Simulation summary

Q: What does r2SCAN give for La4CS3 [P2/c]?
A: The mean atoms-in-molecules (AIM) basin volume for La is 22.3 Å³, the mean atoms-in-molecules (AIM) basin volume for C is 22.2 Å³ and the mean atoms-in-molecules (AIM) basin volume for S is 28.6 Å³.

Task: estimate the r2SCAN result for Ti6NbNi5 [Cmmm].
Answer: formation enthalpy -0.3 eV atom⁻¹

Q: What does r2SCAN give for CaY2Au3In3 [Amm2]?
A: The bulk modulus K is 82 GPa.

Task: estimate the r2SCAN result for Ta3B2S [P63/mmc].
Answer: unscreened intraband plasma energy 4.35 eV, minimum Drude plasma frequency over polarization directions 3.75 eV, ħω of the lowest plasmon 22.62 eV, solar absorptance α_s (opaque) 45 %, fraction of daylight transmitted by a 10-nm-thick film 26 % and hyperbolic bandwidth 0.00 eV